{"formula": "ordered In₀.₂₅Ga₀.₇₅As₀.₂₅Sb₀.₇₅", "sg": "Pm", "xc": "LC-ωPBE", "remark": "doubtful", "theoretical largest gap near E_F [eV]": 3.756, "theoretical gap between the highest occupied and lowest unoccupied levels [eV]": 3.756}
{"formula": "ZnHg₄CdS₆", "sg": "Cm", "xc": "DFT-PBEsol", "remark": "doubtful: the gap is so narrow that the bands may be crossed or inverted", "theoretical band gap [eV]": 0.03}
{"formula": "SnLiBr₃", "sg": "R3c", "case": "Ge-on-Sn substitution (Ge_Sn), 1 in 8", "xc": "DFT-HSE06", "theoretical largest gap near E_F [eV]": 3.827, "theoretical gap between the highest occupied and lowest unoccupied levels [eV]": 3.827}
{"formula": "Ta₂Sc₄B₃C", "sg": "P1", "xc": "DFT-r2SCAN", "crystal density [g/cc]": 6.130, "average nearest-neighbour interatomic distance [Å]": 2.238, "lattice constant a [Å]": 5.740, "unit-cell edge length b [Å]": 5.772, "cell length c [Å]": 5.779, "mean separation ⟨d⟩ between carbon and its 6 closest neighbors [Å]": 2.286}
{"formula": "SnNi₈Sc₃", "sg": "Cm", "case": "neutral Sc-on-Ni antisite defect (Sc_Ni) (site 2 of 4), 36-atom cell, from the pure elements", "xc": "r²SCAN+rVV10", "defect formation enthalpy ΔH_f [eV]": 1.35}
{"formula": "L12 Ni₃Pt", "sg": "Pm3̄m", "case": "Ir-on-Pt substitution (Ir_Pt), 1 in 8", "xc": "BEEF-vdW", "electronic density of states near the Fermi level (within about 0.4 eV) [states/eV per atom]": 1.497, "spin polarization near the Fermi level [%]": -49.35, "net spin magnetic moment per cell [μ_B]": 18.82, "largest on-site spin moment [μ_B]": 0.770}
{"formula": "Ni₂PdSc₃", "sg": "P4/mmm", "xc": "DFT-r2SCAN", "mean atomic volume [Å3/atom]": 16.3}
{"formula": "Cr₂₃C₆", "sg": "Fm3̄m", "case": "Si-on-C substitution (Si_C), 1 in 6", "xc": "DFT (LDA)", "electronic density of states near the Fermi level (within about 0.4 eV) [states/eV per atom]": 0.923}
{"formula": "CuMoO4", "sg": "Cmcm", "case": "(110) surface, 14.4 Å film", "xc": "HISS", "largest on-site spin moment [μ_B]": 0.957}
{"formula": "Sn₃K₂Te₅ (100)", "sg": "C2/m", "case": "13.6 Å film", "xc": "DFT-r2SCAN", "specific surface energy [J/m2]": 0.13}
{"formula": "Mn₂ScYCSi₂ (010)", "sg": "Cm", "case": "5.5 Å film", "xc": "DFT-r2SCAN", "average nearest-neighbour interatomic distance [Å]": 2.167, "slab thickness between the outermost nuclei [Å]": 3.976, "shortest interatomic contact [Å]": 1.823}
{"formula": "ordered W₀.₅Mo₀.₅S₁.₅Te₀.₅", "sg": "Pm", "case": "isolated sheet, 1 layer", "xc": "TASK", "remark": "doubtful", "ionisation energy [eV]": 4.86}
{"formula": "Ni₈ZrLaB₂", "sg": "P6/mmm", "case": "neutral La-on-Ni antisite defect (La_Ni) (6-fold site), 36-atom cell", "xc": "DFT-HSE06", "electronic density of states near the Fermi level (within about 0.4 eV) [states/eV per atom]": 0.407}
{"formula": "Sr2N2Cl", "sg": "C2/c", "case": "(010) surface, 4.1 Å film", "xc": "r²SCAN+SOC", "theoretical band gap [eV]": 0.00}
{"formula": "InZnHf₄C₂", "sg": "P6̄m2", "case": "neutral Hf vacancy defect (v_Hf) (site 2 of 2), 32-atom cell, from the pure elements", "xc": "DFT-r2SCAN", "defect formation enthalpy ΔH_f [eV]": 4.81}
{"formula": "titanium trialuminide", "sg": "I4/mmm", "case": "Nb-on-Al substitution (Nb_Al) (site 3 of 5), 4.17% Nb", "xc": "DFT-r2SCAN", "lattice constant a [Å]": 3.884, "cell length c [Å]": 33.26, "average nearest-neighbor distance at the 12-coordinate dopant site [Å]": 2.828, "volume change per atom [%]": 0.723}
{"formula": "SnCoMg", "sg": "P4/nmm", "xc": "DFT-PBEsol", "electronic density of states near the Fermi level (within about 0.4 eV) [states/eV per atom]": 0.683, "spin polarization near the Fermi level [%]": 4.49, "shear modulus (VRH average) [GPa]": 23.63, "E_VRH [GPa]": 64.09, "C11 [GPa]": 126.6, "C12 [GPa]": 23.84}
{"formula": "WTaSi₄ (110)", "sg": "P4/mmm", "case": "11.4 Å film", "xc": "r²SCAN+SOC", "electronic density of states near the Fermi level (within about 0.2 eV) [states/eV per atom]": 0.503}
{"formula": "RuB", "sg": "I41md", "xc": "DFT-PBEsol", "electronic density of states near the Fermi level (within about 0.2 eV) [states/eV per atom]": 0.645, "average Fermi velocity [10⁵ m/s]": 3.126}
{"formula": "Mg2Zr4In9Pb", "sg": "Cm", "case": "close pair", "xc": "DFT-HSE06", "remark": "doubtful: it includes the strain energy of another functional's geometry", "energy of the pair relative to the two isolated defects [eV]": -0.052}
{"formula": "Ni₂Co (001)", "sg": "C2/c", "case": "12.0 Å film", "xc": "DFT-HSE06", "electronic density of states near the Fermi level (within about 0.2 eV) [states/eV per atom]": 0.270, "spin polarization near the Fermi level [%]": -8.87, "largest on-site spin moment [μ_B]": 2.124}
{"formula": "CoTiZrGe", "sg": "Pmc2₁", "xc": "MS-B86bl", "remark": "doubtful: it includes the strain energy of another functional's geometry", "formation enthalpy [eV per atom]": -0.56}
{"formula": "Ga₃As₂Sb", "sg": "P4̄m2", "case": "neutral As vacancy defect (v_As) (site 3 of 3), 24-atom cell, from the pure elements", "xc": "DFT-HSE06", "remark": "doubtful: it includes the strain energy of another functional's geometry", "defect formation enthalpy ΔH_f [eV]": 3.38}
{"formula": "Rh₃Ti₅", "sg": "P6₃/mcm", "xc": "SCAN", "electronic density of states near the Fermi level (within about 0.4 eV) [states/eV per atom]": 1.065}
{"formula": "Y6C2NTe3", "case": "(010) film, about 11 Å thick ({11-20} on the underlying hexagonal axes)", "xc": "mBEEF", "workfunction [eV]": 3.25}
{"formula": "In4Au3SnBi", "sg": "P3m1", "case": "Zn substituting for In (site 4 of 4), 1 in 16", "xc": "DFT-PBEsol", "electronic density of states near the Fermi level (within about 0.4 eV) [states/eV per atom]": 0.367}
{"formula": "Hf4NiPd7Sn4", "sg": "P-43m", "xc": "PET-OMat-S (machine-learned potential)", "remark": "doubtful: the cell and its end members may not have kept one structure", "enthalpy of mixing ΔH_mix from the Fm3̄m end members HfPd₂Sn and HfNi₂Sn [meV/atom]": 8.192}
{"formula": "ZrMn2P2", "sg": "I4/mmm", "case": "(100) surface, 3.8 Å film", "xc": "MACE-MPA-0 (machine-learned potential)", "specific surface energy [J/m2]": 1.88}
{"formula": "L10 NiCo (110)", "case": "5.1 Å film", "xc": "DFT (LDA)", "workfunction [eV]": 5.17}
{"formula": "zinc-blende beryllium selenide", "case": "C-on-Be substitution (C_Be), 1 in 27", "xc": "DFT-HSE06", "theoretical largest gap near E_F [eV]": 1.704, "theoretical gap between the highest occupied and lowest unoccupied levels [eV]": 1.704, "lab value": "undoped BeSe (F-43m): band gap = 4.2 eV"}
{"formula": "CuAu", "sg": "P3̄m1", "case": "Co-on-Cu substitution (Co_Cu), 1 in 18", "xc": "r²SCAN+rVV10", "remark": "doubtful", "net spin magnetic moment per cell [μ_B]": 1.755}
{"formula": "B₅P₂As₂Sb", "sg": "Imm2", "case": "Hg-on-B substitution (Hg_B) (next to 2 As and 2 Sb), 1 in 25", "xc": "DFT-PBEsol", "remark": "doubtful: the moment doesn't fit the electron count, so bands are partly filled on this k-mesh", "theoretical largest gap near E_F [eV]": 0.205, "theoretical gap between the highest occupied and lowest unoccupied levels [eV]": 0.000}